Mn₂RuAg (#139); DFT-r2SCAN; ΔEf 0.05 eV/atom
BaHgSe₂ (#29); DFT-r2SCAN; r2SCAN electronic dielectric constant 6.29
Li2MgSnSe4 (Aem2); r²SCAN+rVV10; ΔEf -1.08 eV/atom
YZrWOs₃ (#186); DFT-r2SCAN; volume per atom 17.8 Å³/atom
ordered GeTe₀.₄S₁.₆ (#82); DD-r²SCANH with spin-orbit coupling; computed energy band gap 2.92 eV
Ac4Mg7Ge6 (C2/m), (100) surface; DFT-r2SCAN; work function φ 2.68 eV
Ti₁₆IrPt₁₅Ge₁₆ (#217); DFT-r2SCAN; magnetic moment 0.00 μB/atom
LiBaAgSiS₄ (#82); DFT-r2SCAN; ρ_calc 3.77 g cm⁻³; cohesive energy per atom 4.21 eV/atom
K3Al2SbTe3 (C2); HSE06+D3; computed energy band gap 2.27 eV
Mg₂PtSi (#194); DFT-r2SCAN; ΔEf -0.66 eV/atom
Ag2Ta4O11 (C2/c), N on O's site; the study of a defect (r²SCAN, against HSE06's band edges); formation energy of the defect with the Fermi level at mid-gap, under growth conditions that favour it 3.42 eV
Ba₂TaAs₃ (#62), non-spin-polarized; r²SCAN+rVV10; ρ_calc 6.00 g cm⁻³; cohesive energy per atom 4.76 eV/atom